HSE06 on r2SCAN geometries gives the 30° Shockley partial dislocation in Ge (space group Fd$\bar{3}$m) (Burgers vector 1/6⟨112⟩, line along ⟨110⟩, glide plane (111), core structure: glide set, with its core atoms paired along the line, dipole array with cores 19 Å apart) (remark: this method missed its lab check) a highest occupied electronic state referenced to the bulk valence band edge (bulk E$_g$ = 0.77 eV) of 0.11 eV and an energy of the lowest empty state with respect to the top of the bulk valence band, at a bulk energy gap of 0.77 eV of 0.61 eV.
PBEsol predicts that rutile TiO2 ((111) film clamped to the lattice of WO2, space group C2/c, the ideal rutile cell's axes a ≤ b, single domain at 0 K and fixed strain) (remark: the same calculation in r2SCAN+rVV10 missed its lab check; undoped rutile TiO2 comes out much too soft) has a large-signal out-of-plane permittivity over ±1 MV/cm of 107, an out-of-plane polarization change ΔP$_⊥$ under an applied field of 1 MV/cm of 9.35 μC/cm² and a stored energy density at an out-of-plane field of 1 MV/cm of 4.60 J/cm³.